First-principles data

Task: estimate the PBE0 result for Al35EuON35 (P3m1).
Answer: formation energy -1.5 eV per atom

Q: What does r²SCAN give for Zr37N38 (R-3)?
A: The formation energy is -1.9 eV per atom.

Task: estimate the HSE06 result for CaPbO3 (calcium metaplumbate) (R3c).
Answer: formation energy -1.7 eV per atom

Task: estimate the r²SCAN result for Ta2TbSmNd4N8 (C2/m).
Answer: formation energy -1.5 eV per atom

Q: What does r²SCAN give for MgWO4 (magnesium wolframate) (P-1)?
A: The formation energy is -2.6 eV per atom.
Experimentally, MgWO4 (P2/c) has a formation enthalpy of -1515.9 kJ/mol (298.15 K, emf).

Q: What does PBEsol give for Mg2TaN3 (P21/c)?
A: The formation energy is -1.2 eV per atom.

Q: What does r²SCAN give for WK4O5 (I4)?
A: The formation energy is -2.1 eV per atom.

Q: What does r²SCAN give for MgS (magnesium monosulfide) (P4/m)?
A: The formation energy is -1.6 eV per atom.
In experiments on MgS (Fm-3m), the formation enthalpy is -346 kJ/mol (298.15 K).

Q: What does HSE06 give for Mo6RaO12 (P1)?
A: The formation energy is -2.0 eV per atom.

Task: estimate the r²SCAN+U result for LiSm2FeO6 (P21/c).
Answer: formation energy -2.7 eV per atom

Task: estimate the r²SCAN result for Sn32GeS7F48 (R3).
Answer: formation energy -2.0 eV per atom

Task: estimate the PBEsol result for Hf2NbRh2B3 (Cmcm).
Answer: formation energy -0.8 eV per atom

Task: estimate the r²SCAN result for Nb4Hf3C5 (P-1).
Answer: formation energy -0.8 eV per atom

Q: What does r²SCAN+D4 give for Ga13Sb12Se13 (P3)?
A: The formation energy is -0.4 eV per atom.

Task: estimate the r²SCAN result for Al35O3N33 (P3m1).
Answer: formation energy -1.7 eV per atom

Q: What does r²SCAN+rVV10 give for V2O5·3H2O (C2)?
A: The formation energy is -1.6 eV per atom.